The etch step (*Ge)2(*GeH)Ge• + HCl(g) → (*Ge)2(*GeH)GeCl + H(g) (the dangling bond taking Cl from HCl) on Ge(100)-(2×1), with one H on each dimer atom (1.28 nm² cell) was studied in HSE06-D3(BJ)//r²SCAN+rVV10 (remark: not checked against measurements), where its pre-reaction adsorption energy (negative = favorable) equals -0.27 eV, its E_rxn (non-interacting products minus non-interacting reactants) equals 0.72 eV, its energy of the adsorbed products relative to the separated reactants equals 0.74 eV and its desorption energy of the gas-phase product equals -0.02 eV.
The reaction Si-Si + HCl → Si-Cl + H-Si of one molecule with one Si-Si bond in SiOₓ (amorphous, x = 1.5, cell formula Si44O66) (at one 2.38 Å bond picked for a low transition state, with the attacked Si bonded to 3 O and 1 Si, and the leaving Si to 2 O and 2 Si at angles of 108°, 108° and 115° to the bond, with the molecule beside it, before it reacts) was studied in r²SCAN+rVV10 (remark: the glass is a bond-switching model), where its Si(attacked)–Si(leaving) distance equals 2.38 angstrom, its Si(attacked)–Cl(molecule) distance equals 4.09 angstrom, its Cl–H distance (Cl from the molecule, H the transferred atom) equals 1.29 angstrom and its leaving Si–transferred H separation equals 2.78 angstrom.
Al at the Sn site of monolayer SnSe in its puckered, phosphorene-type phase (free-standing) was studied in r²SCAN+rVV10 (remark: a lower bound, as the guest's own compounds aren't counted; not checked against measurements), where its formation energy of the neutral defect, Sn-rich, relative to face-centred cubic Al equals -0.09 eV and its formation energy of the neutral defect, Se-rich, relative to face-centred cubic Al equals -0.74 eV.
A surface O atom (bonded to 3 Zr, and to Zn of the adsorbate; 0.3 Å below the adsorbate-free surface's top heavy atom) beside the adsorbed product of the step ZnEt* → Zn* + Et* (earlier: ZnEt2 dissociates at its bond to Et) on clean m-ZrO2(-111) (surface concentration Γ = 0.75 nm⁻²) was studied in r²SCAN on r²SCAN+rVV10 geometries (remark: the product may have lower forms), where its Bader charge on O in the ground state equals -1.36 e and its Bader charge of O with the core hole (hole charge included) equals -0.84 e.
trisilylamine adsorbed on bare Al(111) (coverage 0.91 per nm², intact) was studied in r²SCAN+rVV10 (remark: this method missed its lab check), where its adsorption energy E_ads (negative = exothermic) equals -0.49 eV.
A surface O atom (bonded to H and In, and to Hf of the adsorbate; 0.5 Å above the adsorbate-free surface's top heavy atom) beside reacted Hf(NEtMe)4 (turned into C12H33HfN4 (with H from the slab, on O)) on hydroxylated bixbyite In2O3(111), with 3.4 bridging OH per nm² (coverage 0.56 per nm²) was studied in PBEsol ΔSCF on r²SCAN+rVV10 geometries (remark: its lab check passed, but had no case like this; other products may be lower), where its O 1s binding energy (referenced to the vacuum level of the adsorbate-free surface, calibrated to one measured line) equals 535.83 eV and its O 1s binding energy shift relative to the substrate peak equals 1.78 eV.
Within harmonic transition-state theory on rev-vdW-DF2, the reaction Ni(tmeda)Cl2* → Ni(tmeda)Cl* + Cl* on Al/Ni-terminated NiAl(110) precovered with 21.9 Ni per nm² (1.64 nm² cell, tmeda: tetramethylethylenediamine) (remark: this method missed its lab check on clean surfaces' barriers; may be too fast, as any rise to the separated fragments isn't counted; further bonds break past the saddle) is found to have a log₁₀ of the surface reaction probability per collision from the gas phase at 300 °C of 0.0.
A C atom (bonded to H, 2 C and Co, and to Ni of the surface) of intact adsorbed CoCp2 on clean (010)-oriented NiSi surface (Pnma convention, b shorter than a and c) (surface concentration Γ = 0.89 nm⁻²) was studied in RPBE ΔSCF on r²SCAN+rVV10 geometries (remark: its lab check passed, but had no case like this; the thin slab distorts; the surface is metastable, as it has a lower form; partly dissociated, with a bond stretched by over 18%; a bond of the surface opens), where its BE(C 1s) relative to the Fermi edge with single-line experimental calibration equals 284.62 eV.
Within ωB97X-D3(BJ), gaseous CrCp(CO)(NO) (name: carbonyl(cyclopentadienyl)(nitrosyl)chromium) is found to have a shortest Cr–C bond length (central atom to ligand) of 1.981 angstrom, a center-to-ligand d_max(Cr–C) of 2.265 angstrom, an internuclear separation R(Cr–N) of 1.739 angstrom, a C–Cr–Cg angle (Cg = Cp ring centroid) of 134 °, a C–Cr–N interatomic angle of 89 ° and a Cp(centroid)–Cr–N angle of 136 °.
Within PBEsol on HSE06 geometries, a complex of a vacant O site and substitutional Ge on the La site in hexagonal La2O3 [P-3m1] (charge 0, spin 1/2, on the O site with 4 La at a mean 2.39 Å, about Cs symmetry, nucleus: Ge with 2 O at 1.91 Å, part of the defect and with the most spin) (remark: this charge is never the stable one; the isotropic part lacks core polarization) is found to have an isotropic ⁷³Ge hyperfine constant of -10.1 MHz and a ⁷³Ge axial hyperfine parameter b (defined by A∥ = a + 2b) of -21.5 MHz.
A Zn atom (bonded to 4 O; 3.27 Å from the defect) at an O vacancy with one H 3.9 Å away (charge -1; as H on metal; the missing O was bonded to 4 Zn; the metals nearest to the vacant site are Zn at 1.6 Å, Zn at 1.8 Å, Zn at 1.9 Å, Zn at 2.1 Å and Zn at 2.9 Å) in amorphous Ga-Zn oxide (Ga:Zn = 1:2) was studied in LAK on r²SCAN geometries (remark: such values missed their lab check; a learned potential made the glass; it may ionize in a larger cell; metals trap two of the electrons, and in HSE06 such forms are almost never as stable as charge +1), where its ⁶⁷Zn quadrupole coupling C_Q (eQV_zz/h) equals -7.9 MHz.
a lone tantalum adatom on otherwise adsorbate-free β-Si3N4(0001) was studied in rev-vdW-DF2 (remark: the same calculation in r2SCAN+rVV10 missed its lab check on metal adatoms; the surface is metastable, as it has a lower form), where its adsorption energy referenced to the isolated gas-phase atom (negative if bound) equals -8.706 eV.